Within r2SCAN+rVV10, an isolated slab with 6 metal-atom layers built from bulk ferroelectric Pca21 HfO<sub>2</sub> in the (111) orientation (1 by 2 cell, polar axis c, positive face takes up 2 OH⁻ and negative face an equal number of H⁺ per 90 Å² cell) (remark: not checked against measurements) is found to have a d_1,2 (cation layers numbered from the P+ surface) of 2.931 Å, a d_2,3 (cation layers numbered from the P+ surface) of 2.934 Å, a d_3,4 (cation layers numbered from the P+ surface) of 2.937 Å, a d_4,5 (cation layers numbered from the P+ surface) of 2.943 Å and a d_5,6 (cation layers numbered from the P+ surface) of 2.927 Å.